Q: What does HSE06 on r²SCAN geometries give for an O atom (neighbours Ga at 1.88 Å (which has 4 O), Zn at 2.00 Å (4 O), Zn at 2.13 Å (4 O), In at 2.26 Å (4 O); 3.31 Å from the defect) at an O vacancy (charge +1; the missing O was bonded to 2 In and 1 Ga; nearest metals In at 1.9 Å, In at 2.2 Å, Ga at 2.9 Å, Ga at 3.2 Å and Zn at 3.2 Å) in amorphous InGaZnO4 of low density (5.53 g/cm³) (remark: a learned potential made the glass; this form is never the stable one in HSE06)?
A: The spin-up minus spin-down s-electron count in the atomic PAW sphere is 0.006 electrons and the p contribution to the atom's net spin in its projector augmented-wave (PAW) sphere is 0.060 electrons.